First-principles data

[r²SCAN+SOC] Y6BiSe5 (C2/m), (010) surface, 12.3 Å film (remark: doubtful: it includes the strain energy of another functional's geometry): surface energy = 0.90 J/m2
[optB88-vdW] Mg8Au3Sn2(010) surface (Cmmm), 13.7 Å thick film: density of states within about 0.2 eV of the Fermi level = 0.476 states/eV per atom
[DFT-PBEsol] Ti3Te, (111) film, about 7 Å thick, with Sn for the outermost Ti: mean distance to the nearest neighbour = 2.804 Å, height between the outermost atoms = 5.949 Å, distance from a replaced site to the nearest atom of the rest of the film = 3.008 Å
[hybrid DFT (HSE06)] ScCo2ZnGe2 (P-3m1), substitutional Cd impurity at the Zn site (Cd_Zn), 1 in every 6 substituted: substitution energy = 1.42 eV
[hybrid DFT (HSE06)] ZrScIr3In2 (Pm) (remark: doubtful: it includes the strain energy of another functional's geometry): formation energy = -0.77 eV/atom
[mBEEF] BSeS (P-1), neutral Li interstitial, 36-atom cell: net spin moment of the cell = 1 μB, largest spin moment on one atom = 0.359 μB
[DFT-PBEsol] YBi3O4Se2 (Amm2): hole mass (harmonic mean over directions) = 0.500 m_e, shear modulus (Hill average) = 36.93 GPa, Young's modulus (Hill average) = 96.77 GPa, highest zone-centre vibration of the computed cell = 520.2 cm⁻¹, energy of mixing from Bi2O2Se and Y2O2Se in the I4/mmm structure = 7.112 meV/atom, Poisson's ratio (Hill average) = 0.310
[DFT (r2SCAN)] Pt12AuSb3 (P4/mmm), substitutional Zn impurity at the Pt site (Zn_Pt) (site 1 of 5), 1 in every 24 substituted: lattice constant a = 4.027 Å, lattice constant c = 16.21 Å, mean distance from the doped site to its 12 nearest neighbours = 2.828 Å, change in volume per atom = -0.283 %
[DFT (r2SCAN)] VCo2Ga3 (P4/mmm), neutral Co-on-vanadium antisite (Co_V), 24-atom supercell (remark: doubtful): largest shift of a host atom = 0.051 Å
[PBEsol+DMFT] RhPt2ZnO6 (Cmmm), substitutional Au impurity at the Pt site (Au_Pt), 1 in every 6 substituted: largest lasting moment of a d shell in the paramagnet = 0.121 μB, largest instantaneous moment of a d shell = 1.229 μB
[DFT (r2SCAN)] Cs2PtH4 (P4_2/mnm), substitutional Cu impurity at the Pt site (Cu_Pt), 1 in every 4 substituted: substitution energy = 2.87 eV
[r²SCAN+D3(BJ)] Re2SSe3 (P-1), substitutional P impurity at the Se site (P_Se) (site 2 of 3), 1 in every 18 substituted: lattice constant a = 6.559 Å, lattice constant b = 6.602 Å, lattice constant c = 6.708 Å, mean distance from the doped site to its 3 nearest neighbours = 2.435 Å, change in volume per atom = -0.082 %
[DFT (r2SCAN)] RbK2BiI6 (R3), substitutional Cs impurity at the K site (Cs_K) (site 1 of 2), 1 in every 8 substituted: lattice constant a = 8.867 Å, lattice constant c = 22.20 Å, mean distance from the doped site to its 6 nearest neighbours = 3.915 Å, change in volume per atom = 0.381 %
[PET-MAD-S 1.6 (machine-learned potential)] PbGe3Sn8S8Te2Se2 (Cm): highest zone-centre vibration of the computed cell = 242.3 cm⁻¹
[DFT-PBEsol] Mn3FeCo10 (Pm): magnetic moment = 1.08 μB/atom
[HSE12] SrSn2Se3, (010) film, about 11 Å thick (on the ordered crystal's own axes), with S for the outermost Se: electron affinity = 3.03 eV